First-principles data

We ran r2SCAN meta-GGA on the (11-21) face of YRh3In2 (space group P-3m1) and found that its γ_surf is 1.5 J/m2.

We ran r2SCAN+rVV10 on the (310) surface of ZnSc2S4 (space group Fd-3m) and found that its γ_surf is 0.9 J/m2.

We ran r2SCAN meta-GGA on the (1 0 0) face of AlSn7O16 (space group Immm) and found that its γ_surf is 1.1 J/m2.

When the (103) surface of CuHg2AlTe4 (space group I-4) is calculated with r2SCAN+rVV10, the γ_surf is 0.5 J/m2.

We ran r2SCAN meta-GGA on the (1 0 4) face of ThCr2Si2-type YIr2Si2 and found that its γ_surf is 1.9 J/m2.

When the (11-20) surface of Lu6WBi2 (space group P-62m) is calculated with r2SCAN meta-GGA, the γ_surf is 1.0 J/m2.

We ran r2SCAN meta-GGA on the (2 1 0) face of BaCd11 (space group I41/amd) and found that its γ_surf is 0.7 J/m2.

We ran r2SCAN meta-GGA on the (1 0 0) face of CaPt4Ga2 (space group P42/mnm) and found that its γ_surf is 1.5 J/m2.

We ran r2SCAN+rVV10 on the (2 1 1) face of A15 Nb3Te and found that its γ_surf is 2.0 J/m2.

When the (310) surface of BaAl11 (space group I41/amd) is calculated with r2SCAN meta-GGA, the γ_surf is 0.8 J/m2.

We ran r2SCAN meta-GGA on the (001) surface of Sc2Ni2Si (space group Immm) (no spin) and found that its γ_surf is 1.4 J/m2.

When the (0 0 1) face of Ag8Cd3Ge4TaTe12Se4 (space group Cm) is calculated with r2SCAN+rVV10, the γ_surf is 0.3 J/m2.

When the (2 1 0) face of Heusler Co2MnGe is calculated with r2SCAN meta-GGA, the γ_surf is 2.2 J/m2.

We ran DFT (PBEsol) on the (1 1 -1) face of ordered Ba0.875Ca0.125O2 (space group Cm) and found that its γ_surf is 0.4 J/m2.

When the (2 1 1) face of ordered GaSb0.5As0.5 (space group I-42d) is calculated with r2SCAN+rVV10, the γ_surf is 0.8 J/m2.

We ran r2SCAN+rVV10 on the (1 1 0) face of B2 YMg (space group Pm-3m) and found that its γ_surf is 1.2 J/m2.

We ran r2SCAN meta-GGA on the (01-12) face of Co3Ge2 (space group R-3m) and found that its γ_surf is 1.4 J/m2.

When the (11-26) face of CuTaF6 (space group R-3) is calculated with r2SCAN+rVV10, the γ_surf is 0.3 J/m2.

We ran r2SCAN+rVV10 on the (2 1 0) face of CaCdSe2 (space group P-4m2) and found that its γ_surf is 0.6 J/m2.

We ran r2SCAN meta-GGA on the (10-11) face of Cu2ZrSn (space group P63/mmc) and found that its γ_surf is 1.6 J/m2.

We ran r2SCAN meta-GGA on the (11-20) face of La9Al5S21 (space group P63) and found that its γ_surf is 0.7 J/m2.

When the (0 4 1) face of SmGaSb2 (space group C2221) is calculated with r2SCAN+rVV10, the γ_surf is 0.9 J/m2.

When the (1 -1 0) face of ordered Cd0.125Zn0.875InPS (space group P1) is calculated with r2SCAN meta-GGA, the γ_surf is 0.7 J/m2.

We ran r2SCAN+rVV10 on the (1 0 -2) face of RbSnS4 (space group P21/c) and found that its γ_surf is 0.3 J/m2.

We ran r2SCAN meta-GGA on the (10-11) surface of LaMg6Ag4 (space group P-6m2) and found that its γ_surf is 0.9 J/m2.

We ran r2SCAN meta-GGA on the (2 0 1) face of Nd4SmN4 (space group C2/m) and found that its γ_surf is 1.1 J/m2.

We ran r2SCAN meta-GGA on the (1 3 1) face of CeCuGe2 (space group Cmcm) and found that its γ_surf is 0.9 J/m2.

We ran r2SCAN meta-GGA on the (2 1 0) face of ordered Sr0.75Ca0.25O (space group Pm-3m) and found that its γ_surf is 1.0 J/m2.

We ran r2SCAN+rVV10 on the (1 1 1) face of Ba3P4 (space group Fdd2) and found that its γ_surf is 0.6 J/m2.

We ran r2SCAN+rVV10 on the (0 0 1) face of ThCr2Si2C (space group P4/mmm) and found that its γ_surf is 2.2 J/m2.

When the (10-12) face of Ta2Mn3Ir (space group P63/mmc) is calculated with r2SCAN meta-GGA, the γ_surf is 2.8 J/m2.

When the (10-12) face of SrIn3 (space group P63/mmc) is calculated with r2SCAN+rVV10, the γ_surf is 0.7 J/m2.